Calculated properties

B at the coincidence interface of Cu(111) with Al-terminated α-Al2O3(0001), most stable site, one solute atom per 0.72 nm², matched at 13:4 surface cells, rotated by 13.9°, Al2O3 strained by -4.2% and -4.2% by r²SCAN (remark: an idealized interface, with no sites tried inside the Al2O3; a lower, rearranged form isn't counted) → d$_{min}$(B-O) at the B solute 1.48 Å, QTAIM charge of the B solute 1.75 e, volume of the Voronoi polyhedron around the B solute 7.6 Å³
Mn at the coherent Ir(111)/Ru(0001) interface, Γ = 1/0.77 atoms/nm², 1:1 interface supercell, twisted by 0°, Ru lattice strained 0.5% and 0.5% by GGA-PBEsol (remark: the same calculation in r2SCAN missed its lab check; an idealized interface, with no sites tried inside the Ru; the conductor would break within itself first) → change in Griffith work of interfacial separation per solute atom (Rice-Wang, negative if embrittling), solute on the ruthenium fracture surface 1.18 eV
the reaction cyclo[C(CH2CH3)(O)CHCCCH]* → CH3CH2C(O)CHCCCH* on Ir(100) by RPBE//rev-vdW-DF2 (remark: not checked against measurements) → reaction energy at infinite separation of the adsorbed species -0.32 eV
clean InP(110), neutral O atom on P's site, 1.47 nm² cell by HSE06-D3(BJ)//r2SCAN+rVV10 (remark: r2SCAN+rVV10 missed its lab check) → segregation energy from the sixth atomic layer to the top atomic layer, negative if favourable -0.90 eV, E$_{seg}$ (layer 6 → layer 2), negative if favorable -0.22 eV, segregation energy from the 6th to the 3rd atomic layer, negative if favorable 0.05 eV, E$_{seg}$, 6th → 4th layer (negative if favorable) -0.04 eV
Σ3 (111)[1-10] symmetric tilt grain boundary of CsCl-structured RuAl with substitutional Ta on Ru sites, 3.24 solutes per nm² of boundary by LAK + Landauer transport (remark: the same calculation in r2SCAN missed its lab check on pure metals' clean boundaries; may not be converged) → solute-induced increase in specific grain boundary resistance 0.6 fΩ m², RA product 2.13 fΩ m², mean electron reflection probability 74.7 %, Landauer conductance per unit area 0.3510 ×10¹⁵ S/m²
elementary step Si$_3$H$_8$* → SiH$_3$SiH$_2$SiH$_2$* + H* on tetragonal MoSi$_2$(112) (Si termination) with CO pre-adsorbed at 9.7 per nm², slab cell with a surface area of 1.24 nm² by harmonic transition-state theory on rev-vdW-DF2 (remark: this method missed its lab check on clean surfaces' barriers; the surface itself rearranges; the layer rearranges into a lower form than its reference; the layer has a lower arrangement that the search missed; counts from the reactant's rearranged layer; the top may be too high, as its layer is in a higher form than the reactant's; may include a further rebuilding of the surface) → base-10 logarithm of the forward reaction rate constant in s⁻¹ at 200 °C -5.3, base-10 logarithm of the forward reaction rate constant in s⁻¹ at 300 °C -2.2, base-10 logarithm of the forward reaction rate constant in s⁻¹ at 400 °C 0.0
TiSi$_2$ (Fddd), isolated 0.62 nm thick (010) slab, j ∥ [10-1], 300 K, a < b < c setting, 9 layers of atoms, top and bottom cleaved 0.72 Å beyond the next Ti layer to expose Si, top covered with an ordered array of 4.9 H adatoms per nm² by RPBE on rescaled r2SCAN geometries (remark: not checked against measurements) → ballistic conductance per unit width G/W 2.66 G₀/nm, ballistic conductance per unit cross-sectional area 0.331 ×10¹⁵ S/m², conductance per unit cross section relative to bulk in the ballistic limit 0.575, (σ/τ)/(σ/τ)_bulk at equal constant τ 0.262, fraction of the adsorbate-free film's ballistic conductance along the same lattice direction 0.731
RuO$_2$(110) at zero adsorbate coverage, etch step CH3Cl(g) → CH3 (on 1 Ru) + Cl (on 1 Ru) (CH3Cl breaking its C-Cl bond), 1.18 nm² slab cell by rev-vdW-DF2//r2SCAN+rVV10 (remark: not checked against measurements; its electronic state is in doubt; r2SCAN+rVV10's magnetism here may be an artefact) → adsorption energy of the reactant in the initial state, negative when bound -1.00 eV, reaction energy relative to the separated reactants -0.89 eV
bare (100)-oriented ZrN surface, ordered monolayer of the carboxylic acid C19H38O2 (R-COOH → RCOO* + ½ H2, R = octadecyl), Γ = 3.18 molecules nm⁻², 1/cell by BEEF-vdW on rev-vdW-DF2 geometries (remark: not checked against measurements) → energy change per molecule on reaction of the gas with the uncoated surface (negative if energy is released) -3.79 eV, substrate workfunction (WF) before SAM deposition 2.71 eV
gaseous CH2OH, name: hydroxymethyl radical by G0W0@ωB97X-D3(BJ)//ωB97X-D3(BJ) (remark: not checked against measurements) → IE of occupied level 7, numbered from the top with degenerate levels merged 18.3 eV, IE of occupied level 8, numbered from the top with degenerate levels merged 21.8 eV, IE of occupied level 9, numbered from the top with degenerate levels merged 22.6 eV, IE of occupied level 10, numbered from the top with degenerate levels merged 33.1 eV
heavily doped InAs (F-43m) with 3.12% substitution of In by Y ([Y] = 5.6×10²⁰ cm⁻³), periodically repeated neutral dopants, r2SCAN+rVV10 lattice constants of the pristine host, site symmetry -43m by r²SCAN (remark: not checked against measurements) → average Y nearest-neighbor distance 2.747 Å, Y off-centering distance 0.00 Å, average bond length of the replaced host atom before doping 2.634 Å
amorphous 2:3:1 indium-gallium-zinc oxide, O atom (bonded to 4 In; 3.73 Å from the defect) at an O vacancy (charge +2; the missing O was bonded to 2 In, 1 Ga and 1 Zn; nearest metals In at 2.3 Å, In at 2.6 Å, Zn at 2.7 Å, Ga at 2.7 Å and In at 3.4 Å) by LAK on r2SCAN geometries (remark: such values missed their lab check; a learned potential made the glass) → electric quadrupole coupling constant C_Q of the O-17 nucleus -1.59 MHz
MgO(100) (clean surface), N atom (bonded to 2 C and Hf, and to Mg of the surface; one of 3 alike) of intact adsorbed Hf(NEtMe)4, surface coverage 0.71 nm⁻² by r2SCAN ΔSCF on r2SCAN+rVV10 geometries (remark: not checked against measurements) → E$_B$(N 1s) − E$_B$(N 1s of N bonded to 2 C and one Hf in gaseous TEMAH) -0.45 eV, N 1s initial-state shift vs. N bonded to 2 C and Hf in TEMAHf vapor 0.34 eV, relaxation contribution to the N 1s chemical shift, referenced to N bonded to 2 C and one Hf in the free Hf(NEtMe)4 molecule -0.79 eV
CF$_2$ adsorbed on GaAs(110) with one OH on each top Ga and one H on each top As, coverage 0.74 per nm², reacted: CHOF2 (with OH from the surface, on Ga) by RPBE-D3//r2SCAN+rVV10 (remark: not checked against measurements; the surface is metastable, as it has a lower form; other products may be lower) → energy change on reactive adsorption of the gas-phase molecule (negative if exothermic) -2.04 eV
rutile SnO$_2$ (P4$_2$/mnm), V$_\text{Sn}$, total spin moment of 1 μB in the -3 charge state and 0 μB in the -4 charge state by r²SCAN (remark: an unsure charge correction; this method missed its lab check) → transition level ε(3-/4-) measured from the VBM 1.59 eV, transition level ε(3-/4-) measured down from the CBM 0.19 eV
Rh(PF$_3$) adsorbate on RhSi(011) in the MnP structure type (axis setting b < a < c), Si-terminated and precovered with 12.6 Si atoms per nm², slab cell with a surface area of 1.58 nm² by RPBE//rev-vdW-DF2 (remark: the same calculation in rev-vdW-DF2 missed its lab check on clean surfaces; the search may have missed a lower arrangement of the layer) → ΔE$_f$ [Rh(s), HF(g), PH$_3$(g), H$_2$(g) reference] -3.08 eV, change in E$_{ads}$ with respect to the pristine surface (positive = less strongly bound) -1.27 eV